First-principles data

When SiPh(OMe)3 adsorbed on amorphous SiO2 with 4.1 OH per nm² (coverage 0.69 per nm², intact) is calculated with RPBE-D3//r²SCAN+rVV10 (remark: the same calculation in r2SCAN+rVV10 missed its lab check; one small patch, and a learned potential made the glass; the surface is metastable, as it has a lower form), the adsorption energy (negative if bound) is -1.37 eV.

We ran RPA+rSE@PBEsol//r²SCAN+rVV10 on H2O adsorbed on Si(111), with one CH3 on each top Si atom (coverage 0.87 per nm², intact) (remark: not checked against measurements) and found that its adsorption energy (negative if bound) is -0.11 eV.

We ran optB88-vdW//rev-vdW-DF2 on adsorbed CH3C(CH2)OH on Ru(0001) (remark: the same calculation in rev-vdW-DF2 missed its lab check) and found that its adsorption energy (negative if bound) is -1.45 eV and its formation energy (against CH4(g), H2O(g) and H2(g)) is 1.86 eV.

We ran rev-vdW-DF2//r²SCAN+rVV10 on Ta(OEt)5 adsorbed on hydroxylated α-Al2O3(0001), with 15.3 bridging OH per nm² (coverage 0.73 per nm², intact) (remark: not checked against measurements; counts from the monomer, though the vapour can be largely dimers) and found that its adsorption energy (negative if bound) is -1.79 eV.